At the rev-vdW-DF2 level, the reaction RuO(OH)* → RuO2* + H* on Ru(10-11) shows a d_TS(O-H), breaking bond of 1.38 Å, a ν_imag of the transition state (magnitude, slab frozen) of 1372 cm^-1, a Q_ads^TS (Bader, net) of -1.02 e and a change in forward activation energy on including zero-point energy of -0.21 eV.
According to rev-vdW-DF2, the reaction acac* + HCOOH* → Hacac* + HCOO* on Mo(111) (Hacac: acetylacetone (enol), acac: acetylacetonate) has a d_TS(O-H), breaking bond of 1.16 Å, an O-H bond length in the transition state (forming bond) of 1.30 Å, a ν_imag of the transition state (magnitude, slab frozen) of 803 cm^-1, a Q_ads^TS (Bader, net) of -2.44 e and a change in forward activation energy on including zero-point energy of -0.09 eV.